Computed values

We ran PBEsol ΔSCF on r2SCAN+rVV10 geometries on a Si atom (bonded to 3 Co of the surface) of reacted SiI4 (split into Si (on Co) and 4 × I (on Co)) on bare Co(0001) (coverage 1.19 per nm²) (remark: not checked against measurements; other products may be lower) and found that its shift in Si 2p3/2 core ionisation energy (binding energy plus adsorbate-free surface work function) relative to silicon attached to 4 I in SiI4 gas is -4.39 eV.
When one HCl molecule in amorphous SiO2 of ordinary density, built by bond switching (at one cell's bottleneck, in a ring of 9 Si and 9 O atoms, centred 1.92 Å from the nearest atom of the undisturbed glass, closest contact H to O 2.20 Å) is calculated with r2SCAN+rVV10 (remark: the glass is a bond-switching model), the jump distance is 6.2 Å, the maximum displacement of any glass atom between the initial and final states of the hop is 0.1 Å, the Em of that single hop from its higher-energy site (coarser settings) is 1.68 eV and the barrier height of that single hop above the lower of its two minima, at coarser numerical settings is 1.71 eV.